{"formula": "Bi3SbTe6", "sg": "No. 166", "case": "point defect I_Te, ordered alloy, Wyckoff position 3a, coordinated by 6 Bi at an average distance of 3.26 Å", "xc": "r2SCAN+rVV10 with HSE06 band edges", "remark": "a further charge may be stable; this method missed its lab check", "upper limit of the stable charge-state range [e]": 1, "lowest stable defect charge state [e]": 0.00}
{"formula": "InAl3P4", "sg": "No. 215", "case": "point defect Cl_i, ordered alloy", "xc": "HSE", "remark": "a lower state may be missing; the guest may have taken a host atom's site; a charge may not be stable; a further charge may be stable; this method missed its lab check", "upper limit of the stable charge-state range [e]": 3}
{"formula": "zirconia", "sg": "No. 29", "case": "point defect Li_Zr", "xc": "HSE", "remark": "a further charge may be stable", "upper limit of the stable charge-state range [e]": 2}
{"formula": "YAG (YAG)", "case": "point defect Ag_Y", "xc": "HSE", "remark": "a charge may not be stable; the carriers may be the host's own; a further charge may be stable", "upper limit of the stable charge-state range [e]": 2}
{"formula": "MgZn7Se8", "sg": "F-43m", "case": "I on Se's site, an ordered alloy, on the 16e site with 4 Zn neighbours at a mean 2.47 Å", "xc": "r2SCAN with HSE06 band edges", "remark": "a further charge may be stable; this method missed its lab check", "upper limit of the stable charge-state range [e]": 1, "lowest stable defect charge state [e]": 0.00}
{"formula": "Ga7AlAs8", "sg": "No. 216", "case": "point defect Cu_Al, ordered alloy", "xc": "HSE", "remark": "a further charge may be stable; this method missed its lab check", "upper limit of the stable charge-state range [e]": 0.00, "lowest stable defect charge state [e]": -2}
{"formula": "bixbyite dysprosium sesquioxide", "case": "In substitutional on Dy, at the 8a Wyckoff position with 6 O nearest neighbours, average distance 2.28 Å", "xc": "HSE", "remark": "a charge may not be stable; a further charge may be stable", "upper limit of the stable charge-state range [e]": 0.00}
{"formula": "wurtzite indium nitride", "case": "point defect Ag_i", "xc": "DD-RSH-CAM", "remark": "a lower state may be missing; this method missed its lab check", "upper limit of the stable charge-state range [e]": 1, "lowest stable defect charge state [e]": 0.00}
{"formula": "galena (lead sulfide)", "sg": "No. 225", "case": "point defect Cl_i", "xc": "DD-RSH-CAM", "remark": "a lower state may be missing; the guest may have taken a host atom's site; this method missed its lab check", "upper limit of the stable charge-state range [e]": 1}
{"formula": "HZO", "sg": "No. 2", "case": "point defect Rh_Hf, ordered alloy", "xc": "r2SCAN with HSE06 band edges", "remark": "a further charge may be stable", "upper limit of the stable charge-state range [e]": 2, "lowest stable defect charge state [e]": -5}
{"formula": "antimonselite (antimony selenide)", "case": "point defect Ag_i", "xc": "r2SCAN+rVV10 with HSE06 band edges", "remark": "a lower state may be missing; a charge may not be stable", "upper limit of the stable charge-state range [e]": 3}
{"formula": "rhombohedral lanthanum aluminate", "sg": "No. 167", "case": "point defect Ta_La", "xc": "r2SCAN with HSE06 band edges", "remark": "a further charge may be stable", "upper limit of the stable charge-state range [e]": 2, "lowest stable defect charge state [e]": -1}
{"formula": "Al8SbAs7", "sg": "No. 216", "case": "point defect Na_Al, ordered alloy, 16e Wyckoff site, 4-fold As coordination, average bond length 2.48 Å", "xc": "r2SCAN with HSE06 band edges", "remark": "a further charge may be stable", "upper limit of the stable charge-state range [e]": 0.00, "lowest stable defect charge state [e]": -2}
{"formula": "tausonite (strontium titanate)", "case": "point defect Au_Sr", "xc": "r2SCAN with HSE06 band edges", "remark": "this method missed its lab check", "upper limit of the stable charge-state range [e]": 3, "lowest stable defect charge state [e]": -1}
{"formula": "tetragonal ordered AlSb0.5As0.5", "sg": "P-4m2", "case": "Br substitutional on As, chemically ordered alloy", "xc": "r2SCAN+rVV10 with HSE06 band edges", "remark": "a further charge may be stable", "upper limit of the stable charge-state range [e]": 2, "lowest stable defect charge state [e]": 0.00}
{"formula": "zinc-blende CdTe", "sg": "F-43m", "case": "interstitial Zn", "xc": "r2SCAN+rVV10 with HSE06 band edges", "remark": "a further charge may be stable; a lower state may be missing", "upper limit of the stable charge-state range [e]": 2, "lowest stable defect charge state [e]": 0.00}
{"formula": "Zn4SeS3", "sg": "No. 215", "case": "point defect Mo_Zn, ordered alloy", "xc": "DD-RSH-CAM", "upper limit of the stable charge-state range [e]": 2, "lowest stable defect charge state [e]": -1}
{"formula": "MgZnO2", "sg": "No. 26", "case": "point defect Re_Mg, ordered alloy", "xc": "DD-RSH-CAM", "upper limit of the stable charge-state range [e]": 4, "lowest stable defect charge state [e]": -1}
{"formula": "Ge4SeS3", "sg": "No. 2", "case": "point defect Sb_Ge, chemically ordered alloy, 2i site, 3 S neighbors, mean bond length 2.44 Å", "xc": "HSE", "remark": "this method missed its lab check", "upper limit of the stable charge-state range [e]": 1, "lowest stable defect charge state [e]": -1}
{"formula": "InAlP2", "sg": "No. 115", "case": "point defect Se_P", "xc": "r2SCAN with HSE06 band edges", "remark": "a further charge may be stable; this method missed its lab check", "upper limit of the stable charge-state range [e]": 1, "lowest stable defect charge state [e]": 0.00}
{"formula": "InAl3As4", "sg": "No. 215", "case": "point defect Re_Al, ordered alloy", "xc": "HSE", "remark": "a charge may not be stable", "upper limit of the stable charge-state range [e]": 2}
{"formula": "MgZn3Se4", "sg": "No. 215", "case": "point defect Li_Mg, ordered alloy", "xc": "DD-RSH-CAM", "remark": "a lower state may be missing; a further charge may be stable; this method missed its lab check", "upper limit of the stable charge-state range [e]": 1, "lowest stable defect charge state [e]": -1}
{"formula": "B3 aluminum antimonide", "case": "point defect Ir_Al", "xc": "DD-RSH-CAM", "remark": "a charge may not be stable", "upper limit of the stable charge-state range [e]": 2}
{"formula": "cubic Sc2O3", "sg": "Ia-3", "case": "Au on Sc's site, on the 24d site with 6 O neighbours at a mean 2.12 Å", "xc": "r2SCAN with HSE06 band edges", "remark": "a further charge may be stable", "upper limit of the stable charge-state range [e]": 2, "lowest stable defect charge state [e]": -2}
{"formula": "MgZnSe2", "sg": "No. 115", "case": "point defect N_i, ordered alloy", "xc": "HSE", "remark": "a lower state may be missing; this method missed its lab check", "upper limit of the stable charge-state range [e]": 1, "lowest stable defect charge state [e]": -1}
{"formula": "BiSbTe3", "sg": "P2/m", "case": "interstitial Mo, an ordered alloy", "xc": "r2SCAN+rVV10 with HSE06 band edges", "remark": "a lower state may be missing; a further charge may be stable; this method missed its lab check", "upper limit of the stable charge-state range [e]": 3, "lowest stable defect charge state [e]": 0.00}
{"formula": "α-NbO2", "sg": "I41/a", "case": "F on O's site, on the 16f site with 3 Nb neighbours at a mean 2.08 Å", "xc": "r2SCAN with HSE06 band edges", "remark": "a lower state may be missing; a further charge may be stable; this method missed its lab check", "upper limit of the stable charge-state range [e]": 1, "lowest stable defect charge state [e]": 0.00}
{"formula": "rhombohedral bismuth selenide", "case": "point defect K_Bi", "xc": "DD-RSH-CAM", "remark": "a further charge may be stable; this method missed its lab check", "upper limit of the stable charge-state range [e]": 0.00, "lowest stable defect charge state [e]": -2}
{"formula": "rutile germanium dioxide", "case": "substitutional Gd impurity at the Ge site", "xc": "HSE", "remark": "a further charge may be stable; not checked against measurements", "upper limit of the stable charge-state range [e]": 1, "lowest stable defect charge state [e]": -1}
{"formula": "GaAl3P4", "sg": "P-43m", "case": "Co on Al's site, an ordered alloy", "xc": "HSE", "remark": "a charge may not be stable; this method missed its lab check", "upper limit of the stable charge-state range [e]": 1}
{"formula": "In4AsP3", "sg": "No. 215", "case": "point defect Te_P, ordered alloy", "xc": "DD-RSH-CAM", "remark": "this method missed its lab check", "upper limit of the stable charge-state range [e]": 1, "lowest stable defect charge state [e]": 0.00}
{"formula": "zinc-blende ZnSe", "sg": "F-43m", "case": "I on Se's site", "xc": "r2SCAN with HSE06 band edges", "remark": "a further charge may be stable; this method missed its lab check", "upper limit of the stable charge-state range [e]": 1, "lowest stable defect charge state [e]": 0.00}